Simulation summary

Q: What does the Bethe-Salpeter equation (on r²SCAN's bands, from HSE06's gap) give for orthorhombic magnesium silicon nitride (gap: HSE06)?
A: The energy of the lowest optically active exciton (with Eg from HSE06) is 5.79 eV.

Task: estimate the the Bethe-Salpeter equation (on r²SCAN's bands, from HSE06's gap) result for KSnO₂ (P1̄) (gap: HSE06).
Answer: energy of the lowest optically active exciton (with Eg from HSE06) 2.97 eV

Q: What does the Bethe-Salpeter equation (on r²SCAN's bands, from HSE06's gap) give for zircon-type scandium vanadate (I4₁/amd) (gap: HSE06)?
A: The energy of the lowest optically active exciton (with Eg from HSE06) is 3.75 eV.

Q: What does the Bethe-Salpeter equation (on r²SCAN's bands, from HSE06's gap) give for Sn2WO5 (P21/c) (gap: HSE06)?
A: The energy of the lowest optically active exciton (with Eg from HSE06) is 2.63 eV.

Task: estimate the the Bethe-Salpeter equation (on r²SCAN's bands, from HSE06's gap) result for Ca₂Sn₃O₈ (C2/m) (gap: HSE06).
Answer: energy of the lowest optically active exciton (with Eg from HSE06) 4.20 eV

Q: What does the Bethe-Salpeter equation (on r²SCAN's bands, from HSE06's gap) give for Mg3SeS2 (Cc) (gap: HSE06)?
A: The energy of the lowest optically active exciton (with Eg from HSE06) is 3.90 eV.

Q: What does the Bethe-Salpeter equation (on r²SCAN's bands, from HSE06's gap) give for orthorhombic magnesium germanium nitride (Pna2₁) (gap: HSE06)?
A: The energy of the lowest optically active exciton (with Eg from HSE06) is 4.02 eV.

Q: What does the Bethe-Salpeter equation (on r²SCAN's bands, from HSE06's gap) give for K₂ZnGe₂O₆ (C222₁) (gap: HSE06)?
A: The energy of the lowest optically active exciton (with Eg from HSE06) is 4.13 eV.